First-principles data

formula	system	functional	remark	result
RuCp2 adsorbed on α-cristobalite SiO2(101) with 2.4 OSiMe3 and 2.4 OH per nm²	coverage 0.61 per nm², intact	RPBE-D3//r2SCAN+rVV10	not checked against measurements; one of several forms of this termination	Ead (negative values indicate attraction to the surface) -0.51 eV
atomic N adsorbate on dimer-reconstructed Si(100)-(2×1) carrying one Cl per dimer atom	coverage 0.85 per nm²	RPBE-D3//r2SCAN+rVV10	not checked against measurements; the gap nearly closes, so it's sensitive to the cell and method; a bond of the surface opens	Ead (negative values indicate attraction to the surface) -4.63 eV; adsorption energy per half N₂ molecule consumed, free N₂ as reference 0.43 eV